DFT results

r2SCAN run on tetragonal Sc4CSb2 [I4/mmm, no. 139] finished: heat of formation = -1.0 eV/atom
r2SCAN run on cubic bismuth nickel selenide BiNiSe [P2_13, no. 198] finished: n(Se 4p) per atom summed over filled states = 4.6, barycentre of the filled part of the Se 4p band referenced to the Fermi energy = -3.95 eV
r2SCAN run on tetragonal barium silver arsenide BaAg6As2 [P4/mmm, no. 123] finished: barium 5d density of states at the Fermi energy per eV per barium atom = 0.18, silver 4d density of states at the Fermi energy per eV per silver atom = 0.049, arsenic 4s density of states at the Fermi energy per eV per arsenic atom = 0.033, arsenic 4p density of states at the Fermi energy per eV per arsenic atom = 0.46
r2SCAN run on orthorhombic La-Au-Ga compound La2AuGa3 [Fmmm, no. 69] finished: Re ε_r at 633 nm wavelength = 2.2, imaginary permittivity ε″ at 633 nm = 13